Computed values

* Rh₄B₃ in Pnma, orthorhombic: r²SCAN net magnetic moment μ 0.0 Bohr magnetons per atom
* TlCs₃F₆ in Fm-3m, cubic: HSE06 net magnetic moment μ 0.0 Bohr magnetons per atom
* LiHoO2 in R-3m: r²SCAN (remark: 4f moments left out) net magnetic moment μ 0.0 Bohr magnetons per atom
* MnTbSi in P4/nmm, tetragonal: r²SCAN (remark: 4f moments left out) net magnetic moment μ 0.0 Bohr magnetons per atom
* YSb3F12 in Cm: r2SCAN+D3 net magnetic moment μ 0.0 Bohr magnetons per atom
* ZnAgF₄ in P2₁/c, monoclinic: r2SCAN+rVV10 net magnetic moment μ 0.0 Bohr magnetons per atom
* Fe₂HgSe₄ in I-4, tetragonal: r2SCAN+rVV10 net magnetic moment μ 0.0 Bohr magnetons per atom
* CrMnNaO₄ in Pnma, orthorhombic: r2SCAN+U net magnetic moment μ 0.0 Bohr magnetons per atom
* Rb2Nb3Tc3Te6 in P-6: r²SCAN net magnetic moment μ 0.0 Bohr magnetons per atom
* CuRhO₅P in C2/c, monoclinic: r2SCANh net magnetic moment μ 0.0 Bohr magnetons per atom
* α-cristobalite GeO2 in P41212: HSE06 net magnetic moment μ 0.0 Bohr magnetons per atom
* Ni₆Mn₃Ge₄ in P6/mmm, hexagonal: r²SCAN net magnetic moment μ 0.4 Bohr magnetons per atom
* Ni₄CoMn₄Mg in Amm2, orthorhombic: r²SCAN net magnetic moment μ 1.9 Bohr magnetons per atom
* NiCoFe₂ in P4/mmm, tetragonal: r²SCAN net magnetic moment μ 2.1 Bohr magnetons per atom
* Mn₃Cs₈F₁₆ in P4/mmm, tetragonal: r2SCAN+U (remark: the magnetic order is undecided) net magnetic moment μ 0.5 Bohr magnetons per atom
* cementite-type Cr₃C: PBE net magnetic moment μ 0.0 Bohr magnetons per atom
* BeCr₄B₄ in Immm, orthorhombic: PBE net magnetic moment μ 0.0 Bohr magnetons per atom
* Ga₅Sr₃ in P-62m, hexagonal: r²SCAN net magnetic moment μ 0.0 Bohr magnetons per atom
* CsFeO2 in Fd-3m: r²SCAN net magnetic moment μ 0.0 Bohr magnetons per atom
* AgPrS₂ in P-42₁m, tetragonal: r²SCAN (remark: 4f moments left out) net magnetic moment μ 0.0 Bohr magnetons per atom
* FeCrB₂O₆ in R-3, rhombohedral: r2SCAN+rVV10 net magnetic moment μ 0.2 Bohr magnetons per atom
* RbNb2O4 in Cmm2: r²SCAN net magnetic moment μ 0.1 Bohr magnetons per atom
* LuLiOF₂ in P2₁/c, monoclinic: r²SCAN net magnetic moment μ 0.0 Bohr magnetons per atom
* Li₅Si₂ in R-3m, rhombohedral: PBE net magnetic moment μ 0.0 Bohr magnetons per atom